{"formula": "WMoO6", "sg": "P4cc", "case": "-1% biaxial strain in the (100) plane", "xc": "PBE0@PBE", "calculated E_g [eV]": 3.1}
{"formula": "LiSbS2", "sg": "P-3m1", "xc": "PBEsol", "calculated E_g [eV]": 0.9}
{"formula": "GaS", "sg": "P-6m2", "case": "ε_biax = +3% in the (0001) plane, all other strains zero", "xc": "PBE+D3(BJ)", "calculated E_g [eV]": 1.0, "measured": "unstrained GaS (phase not stated): band gap = 2.5 eV (indirect, bulk)"}
{"formula": "GaB5N4P2", "sg": "Amm2", "case": "pressurized to 1.5 GPa", "xc": "RPBE+D3", "remark": "doubtful: the gap is so narrow that the bands may be crossed or inverted", "calculated E_g [eV]": 0.1}
{"formula": "GeSb2Te4", "case": "sheet, in-plane ε_xx = ε_yy = +0.75%", "xc": "HSE06@PBE", "calculated E_g [eV]": 0.6}
{"formula": "BiSbS3", "case": "sheet", "xc": "LDA", "calculated E_g [eV]": 0.8}
{"formula": "AlIn2P2As", "sg": "Imm2", "xc": "HSE06@PBE", "calculated E_g [eV]": 1.9}
{"formula": "AlInSc2N4", "sg": "P4/mmm", "xc": "rSCAN", "calculated E_g [eV]": 1.3}
{"formula": "CrNiAs", "sg": "P-62m", "case": "-2.4% biaxial strain in the (0001) plane", "xc": "LAK", "calculated E_g [eV]": 0.0}
{"formula": "FeTaO4", "sg": "F222", "xc": "HSE06", "calculated E_g [eV]": 3.5}
{"formula": "ScSb3Se2Te4", "sg": "Pm", "xc": "GW (G₀W₀@PBE)", "calculated E_g [eV]": 0.9}
{"formula": "ZrHfSr2O6", "sg": "Pmm2", "case": "lattice fixed to that of Sr2HfTiO6", "xc": "PBE", "calculated E_g [eV]": 3.7}